Calculated properties

We ran MS-B86bl on LiScPb2O6 (R3) (remark: doubtful: it includes the strain energy of another functional's geometry) and found that its heat of formation is -1.54 eV atom⁻¹.
We ran GAM on PbCd6S7 (lead cadmium sulfide) (R3m) (remark: doubtful: it includes the strain energy of another functional's geometry) and found that its heat of formation is -0.50 eV atom⁻¹.
When Ta4P5 (tantalum phosphide) (I4/m) is calculated with r2SCAN meta-GGA, the heat of formation is -0.58 eV atom⁻¹.
We ran TPSS on CsAsO2 (P3121) and found that its heat of formation is -1.41 eV atom⁻¹.
When Hf2Ru2SiGe3 (Amm2) is calculated with r2SCAN meta-GGA, the heat of formation is -0.43 eV atom⁻¹.
We ran r2SCAN+D3(BJ) on Ga4Se3S (P63mc) and found that its heat of formation is -0.71 eV atom⁻¹.
When intermetallic PtNi2CuGa4 (P4mm) is calculated with RPA@r2SCAN, the heat of formation is -0.31 eV atom⁻¹.
When BaTi2AlO6 (barium titanium aluminum oxide) (Cm) is calculated with TM (remark: doubtful: it includes the strain energy of another functional's geometry), the heat of formation is -2.95 eV atom⁻¹.
We ran DFT-LDA on intermetallic MoSn2 (Fddd) (remark: doubtful: it includes the strain energy of another functional's geometry) and found that its heat of formation is -0.01 eV atom⁻¹.
When Sc3Ir2Zn (P4/mmm) is calculated with PET-OMat-S (machine-learned potential), the heat of formation is -0.83 eV atom⁻¹.
When Bi2GaSbTe6 (Pm) is calculated with DFT-LDA (remark: doubtful: it includes the strain energy of another functional's geometry), the heat of formation is -0.14 eV atom⁻¹.
We ran HSE06 hybrid DFT on Al5Ga3As6Sb2 (Cm) (remark: doubtful: it includes the strain energy of another functional's geometry) and found that its heat of formation is -0.46 eV atom⁻¹.
When NbPt4S6Se4 (P3m1) is calculated with OFR2 (remark: doubtful: it includes the strain energy of another functional's geometry), the heat of formation is -0.56 eV atom⁻¹.
We ran rVV10 on intermetallic Ru2CoPt4Cu (P4/mmm) and found that its heat of formation is 0.07 eV atom⁻¹.
When MoS2 (molybdenum sulfide) (P63mc) is calculated with HSE06+D3(BJ) (remark: doubtful: it includes the strain energy of another functional's geometry), the heat of formation is -0.70 eV atom⁻¹. Measurements on MoS2 (P63/mmc) find a formation enthalpy of -65.8 kcal/mol (298 K, crystalline, fluorine bomb calorimetry).
We ran r2SCAN meta-GGA on CoGa2O6 (cobalt gallium oxide) (Pnnm) and found that its heat of formation is -1.31 eV atom⁻¹.
We ran PET-OMat-S (machine-learned potential) on CoRh6Pd (P4/mmm) and found that its heat of formation is 0.07 eV atom⁻¹.
We ran r2SCAN meta-GGA on TaO2 (tantalum oxide) (Fm-3m) and found that its heat of formation is -2.51 eV atom⁻¹.
We ran SevenNet-0+D3(BJ) (machine-learned potential) on C2P4O4Se3 (C2/c) and found that its heat of formation is -0.62 eV atom⁻¹.
When Pt4CoAl5 (P4/mmm) is calculated with mBEEF (remark: doubtful: it includes the strain energy of another functional's geometry), the heat of formation is -1.05 eV atom⁻¹.
When TiZr2Ru4Ge2Si2 (Immm) is calculated with DFT (PBEsol), the heat of formation is -0.70 eV atom⁻¹.
We ran r2SCAN meta-GGA on intermetallic La4Ga3Sn (Pmm2) and found that its heat of formation is -0.76 eV atom⁻¹.
We ran DFT-LDA on intermetallic Co4CuNiAl2 (Cmmm) (remark: doubtful: it includes the strain energy of another functional's geometry) and found that its heat of formation is -0.18 eV atom⁻¹.
When Cr4WC4N (R-3m) is calculated with r2SCAN meta-GGA, the heat of formation is -0.06 eV atom⁻¹.